Calculated properties

Q: What does DD-PBE0 on HSE06 geometries give for a vacancy on the O sublattice next to a Mg atom occupying a Ti lattice site in rutile (TiO2) (charge +1, spin 1/2, about C1 symmetry, nucleus: Ti with 5 O at 1.75 to 1.99 Å, 1.99 Å from the atom with the most spin) (remark: this charge is never the stable one)?
A: The isotropic ⁴⁷Ti hyperfine coupling a is 4.31 MHz, the axial ⁴⁷Ti hyperfine coupling b (A∥ = a + 2b) is -0.17 MHz, the quadrupole coupling eQVzz/h of ⁴⁷Ti is 54.0 MHz and the net spin on the atom (in its Voronoi cell) is -0.031 electrons.